Q: What does DFT-HSE06 give for Ca2HfTaN4 (space group P2/m, monoclinic)?
A: The calculated band gap is 0.0 eV.

Task: estimate the DFT-HSE06 result for TaV2Mn (space group Immm, orthorhombic).
Answer: lowest optical phonon at the zone centre (negative if imaginary) 173.2 cm⁻¹

Task: estimate the WC result for NiCuIn (space group F-43m) (on the lattice of NiAuIn).
Answer: density of states within about 0.2 eV of the Fermi level 0.555 states/eV per atom, mean Fermi velocity 6.720 10⁵ m/s and largest spin moment on one atom 0.000 μB

Task: estimate the DFT-PBEsol result for Ni5GeSn (space group P4/mmm, tetragonal).
Answer: resistivity at 300 K 22 μΩ cm

Q: What does DFT-r2SCAN give for K3In2GaO6 (space group C2/m)?
A: The electron effective mass is 0.32 m_e.

Task: estimate the mBEEF result for Zr4ZnSn (space group I422, tetragonal).
Answer: density of states within about 0.2 eV of the Fermi level 1.049 states/eV per atom

Q: What does MACE-MPA-0 (machine-learned potential) give for TiGe (space group Cmcm) (on the lattice of ZrGe) (remark: without LO-TO splitting)?
A: The highest zone-center phonon is 186 cm-1.

Task: estimate the MACE-MPA-0+D3(BJ) (machine-learned potential) result for Ca4B2O6BrCl (space group P3m1, trigonal) (remark: without LO-TO splitting).
Answer: highest zone-center phonon 1238 cm-1

Task: estimate the DFT-PBEsol result for Ga5Al3As8 (space group P3m1).
Answer: volume 23 Å³/atom

Q: What does PET-OMat-S (machine-learned potential) give for LaAu2Cd2 (space group I4/mmm, tetragonal)?
A: The lowest optical phonon at the zone centre (negative if imaginary) is 44.59 cm⁻¹.

Q: What does DFT-HSE06 give for NaPt2S3 (space group R-3m, rhombohedral) (constrained to the NaPt2Se3 lattice)?
A: The calculated smallest direct gap is 1.891 eV.

Q: What does DFT-HSE06 give for Ni3Sn4 (space group C2/m, monoclinic) (pressurized to 20 GPa)?
A: The calculated band gap is 0.0 eV.
In the lab, Ni3Sn4 (C2/m) at ambient pressure shows a band gap of 0 eV (metallic, no gap).

Q: What does PET-MAD-S 1.6 (machine-learned potential) give for Cd3Al3Sb2AsSe3 (space group Cm)?
A: The bulk modulus is 52 GPa.

Q: What does DFT-PBEsol give for ZrMoC2 (space group R3m, rhombohedral)?
A: The volume is 14 Å³/atom.

Q: What does DFT-r2SCAN give for HfAuCuIn (space group F-43m, cubic) (constrained to the HfPdCuIn lattice)?
A: The mean distance to the nearest neighbour is 2.795 Å and the mean distance from the Au site to its 8 nearest neighbours is 2.795 Å.

Task: estimate the DFT-HSE06 result for SrCu2SiAs (space group I4mm) (on the lattice of SrPd2SiAs).
Answer: calculated band gap 0.0 eV